{"formula": "lanthanum–cerium co-doped tetragonal ZrO₂ (P42/nmc), on 12.5% and 6.25% of cation sites respectively, with 3.12% of O sites vacant as compensation", "case": "fully relaxed Zr₂₆La₄Ce₂O₆₂ supercell, one special quasi-random structure", "xc": "r2SCAN+rVV10", "remark": "the tetragonal cell is distorted, and is tetragonal only on average", "effective coordination number of O": 3.3, "mean bond length of O [Å]": 2.180}
{"formula": "Y-doped monoclinic Hf₀.₅Zr₀.₅O₂ (P21/c) with Y on 6.25% of cation sites and charge-compensating vacancies on 1.56% of O sites", "case": "-3% biaxial strain relative to the polar phase's (001) plane, lowest-energy orientation for this phase, one Hf₁₅Zr₁₅Y₂O₆₃ SQS cell", "xc": "r2SCAN+rVV10", "effective coordination number of O": 3.3, "mean bond length of O [Å]": 2.108}
{"formula": "polar orthorhombic (Pca21) ZrO2 with Gd on 6.25% of the cation sites, Ce on 3.12% of the cation sites and compensating vacancies on 1.56% of the O sites", "case": "stress-free, one quasi-random Zr29Gd2CeO63 cell", "xc": "r2SCAN+rVV10", "effective coordination number of O": 3.4, "mean bond length of O [Å]": 2.153}
{"formula": "monoclinic (P21/c) Hf0.5Zr0.5O2 with Eu on 6.25% of the cation sites and compensating vacancies on 1.56% of the O sites", "case": "stress-free, one quasi-random Hf15Zr15Eu2O63 cell", "xc": "r2SCAN+rVV10", "effective coordination number of O": 3.4, "mean bond length of O [Å]": 2.138}
{"formula": "monoclinic (P21/c) ZrO2 with Al on 6.25% of the cation sites and Ta on 6.25% of the cation sites", "case": "clamped to the polar phase's (001) plane at 0% biaxial strain, in its own lowest orientation, one quasi-random Zr28Al2Ta2O64 cell", "xc": "r2SCAN+rVV10", "effective coordination number of O": 3.3, "mean bond length of O [Å]": 2.119}
{"formula": "polar orthorhombic ZrO₂ (space group Pca2_1) with 12.5% of the cations replaced by Gd and 12.5% by Nb", "case": "fully relaxed Zr₂₄Gd₄Nb₄O₆₄ supercell, one special quasi-random structure", "xc": "r2SCAN+rVV10", "effective coordination number of O": 3.2, "mean bond length of O [Å]": 2.136}
{"formula": "lanthanum–cerium co-doped tetragonal ZrO₂ (P42/nmc), on 6.25% and 3.12% of cation sites respectively, with 1.56% of O sites vacant as compensation", "case": "fully relaxed Zr₂₉La₂CeO₆₃ supercell, one special quasi-random structure", "xc": "r2SCAN+rVV10", "effective coordination number of O": 3.4, "mean bond length of O [Å]": 2.170}
{"formula": "Al₀.₆₇Sc₀.₃₃N (wurtzite, anion-site occupancy: C 2.08%, O 2.08%)", "case": "fully relaxed Al₃₂Sc₁₆CN₄₆O supercell, one special quasi-random structure", "xc": "r2SCAN+rVV10", "effective coordination number of O": 3.5, "mean bond length of O [Å]": 1.936, "effective coordination number of C": 3.9, "mean bond length of C [Å]": 2.015}
{"formula": "polar orthorhombic ZrO₂ (space group Pca2_1) with 6.25% of the cations replaced by Y and 6.25% by Nb", "case": "0% biaxial strain relative to the polar phase's (001) plane, lowest-energy orientation for this phase, one Zr₂₈Y₂Nb₂O₆₄ SQS cell", "xc": "r2SCAN+rVV10", "effective coordination number of O": 3.3, "mean bond length of O [Å]": 2.141}
{"formula": "monoclinic (P21/c) HfO2 with Lu on 3.12% of the cation sites and Nb on 3.12% of the cation sites", "case": "stress-free, one quasi-random Hf30LuNbO64 cell", "xc": "r2SCAN+rVV10", "effective coordination number of O": 3.4, "mean bond length of O [Å]": 2.126}
{"formula": "polar orthorhombic (Pca21) Hf0.5Zr0.5O2 with Ce on 6.25% of the cation sites", "case": "(111) film at -3% biaxial strain, one quasi-random Hf15Zr15Ce2O64 cell", "xc": "r2SCAN+rVV10", "effective coordination number of O": 3.4, "mean bond length of O [Å]": 2.123}
{"formula": "Hf₀.₅Zr₀.₅O₂ with the monoclinic P21/c structure and 9.38% cationic substitution by Ce", "case": "fully relaxed Zr₁₅Hf₁₄Ce₃O₆₄ supercell, one special quasi-random structure", "xc": "r2SCAN+rVV10", "effective coordination number of O": 3.4, "mean bond length of O [Å]": 2.148}
{"formula": "orthorhombic antipolar Hf₀.₅Zr₀.₅O₂ (space group No. 61, Pbca) containing titanium on 6.25% of its cation sites", "case": "+2% biaxial strain relative to the polar phase's (111) plane, lowest-energy orientation for this phase, one Hf₁₅Zr₁₅Ti₂O₆₄ SQS cell", "xc": "r2SCAN+rVV10", "effective coordination number of O": 3.4, "mean bond length of O [Å]": 2.144}
{"formula": "indium and tantalum co-doped HfO₂, monoclinic P21/c polymorph, 6.25% and 6.25% of cation sites respectively", "case": "fully relaxed Hf₂₈In₂Ta₂O₆₄ supercell, one special quasi-random structure", "xc": "r2SCAN+rVV10", "effective coordination number of O": 3.4, "mean bond length of O [Å]": 2.123}
{"formula": "Ge-doped polar orthorhombic Hf₀.₅Zr₀.₅O₂ (Pca2₁) with Ge on 6.25% of cation sites", "case": "film orientation (001), +2% biaxial strain, Hf₁₅Zr₁₅Ge₂O₆₄ simulation cell, one quasi-random structure", "xc": "r2SCAN+rVV10", "effective coordination number of O": 3.1, "mean bond length of O [Å]": 2.113}
{"formula": "Sc,F-codoped t-Hf₀.₅Zr₀.₅O₂ (P42/nmc) with 6.25% Sc on the cation sublattice and 3.12% F on the anion sublattice", "case": "fully relaxed Hf₁₅Zr₁₅Sc₂O₆₂F₂ supercell, one special quasi-random structure", "xc": "r2SCAN+rVV10", "effective coordination number of O": 3.3, "mean bond length of O [Å]": 2.141, "effective coordination number of F": 2.4, "mean bond length of F [Å]": 2.165}
{"formula": "Ce-doped polar orthorhombic Hf₀.₅Zr₀.₅O₂ (Pca2₁) with Ce on 12.5% of cation sites", "case": "film orientation (001), 0% biaxial strain, Hf₁₄Zr₁₄Ce₄O₆₄ simulation cell, one quasi-random structure", "xc": "r2SCAN+rVV10", "effective coordination number of O": 3.4, "mean bond length of O [Å]": 2.153}
{"formula": "polar orthorhombic ZrO₂ (space group Pca2_1) with 3.12% of the cations replaced by Y and 3.12% by Ta", "case": "fully relaxed Zr₃₀YTaO₆₄ supercell, one special quasi-random structure", "xc": "r2SCAN+rVV10", "effective coordination number of O": 3.4, "mean bond length of O [Å]": 2.143}
{"formula": "tetragonal (P42/nmc) Hf₀.₅Zr₀.₅O₂ doped with 6.25 at.% Si (cation basis)", "case": "+2% biaxial strain relative to the polar phase's (001) plane, lowest-energy orientation for this phase, one Hf₁₅Zr₁₅Si₂O₆₄ SQS cell", "xc": "r2SCAN+rVV10", "remark": "the tetragonal cell is distorted, and is tetragonal only on average", "effective coordination number of O": 2.9, "mean bond length of O [Å]": 2.072}
{"formula": "oxygen-deficient antipolar Pbca HfO₂ with cation fractions of 3.12% Al and 3.12% Gd compensated by vacancies at 1.56% of the oxygen positions", "case": "fully relaxed Hf₃₀AlGdO₆₃ supercell, one special quasi-random structure", "xc": "r2SCAN+rVV10", "effective coordination number of O": 3.4, "mean bond length of O [Å]": 2.122}
{"formula": "Ce-doped polar orthorhombic Hf₀.₅Zr₀.₅O₂ (Pca2₁) with Ce on 12.5% of cation sites", "case": "fully relaxed Hf₁₄Zr₁₄Ce₄O₆₄ supercell, one special quasi-random structure", "xc": "r2SCAN+rVV10", "effective coordination number of O": 3.4, "mean bond length of O [Å]": 2.153}
{"formula": "Hf₀.₅Zr₀.₅O₂:Be (Pca2₁, 9.38% cation-site substitution, 4.69% of O sites vacant for charge balance)", "case": "fully relaxed Zr₁₅Hf₁₄Be₃O₆₁ supercell, one special quasi-random structure", "xc": "r2SCAN+rVV10", "effective coordination number of O": 3.0, "mean bond length of O [Å]": 2.054}
{"formula": "P42/nmc tetragonal Hf₀.₅Zr₀.₅O₂, Cr on 6.25% of cation sites, compensating O vacancies on 1.56% of O sites", "case": "fully relaxed Hf₁₅Zr₁₅Cr₂O₆₃ supercell, one special quasi-random structure", "xc": "r2SCAN+rVV10", "remark": "the tetragonal cell is distorted, and is tetragonal only on average", "effective coordination number of O": 3.3, "mean bond length of O [Å]": 2.126}
{"formula": "polar orthorhombic ZrO₂ (space group Pca2_1) with 12.5% of the cations replaced by Lu and 12.5% by Nb", "case": "fully relaxed Zr₂₄Lu₄Nb₄O₆₄ supercell, one special quasi-random structure", "xc": "r2SCAN+rVV10", "effective coordination number of O": 3.3, "mean bond length of O [Å]": 2.133}